Task: estimate the r²SCAN result for CeRu₄P₁₂ [Im3̄, no. 204].
Answer: Ce spin moment 0.69 μB

Task: estimate the vdW-DF2 result for CsCeCdSe₃ [Cmcm, no. 63].
Answer: Ce spin moment 1.02 μB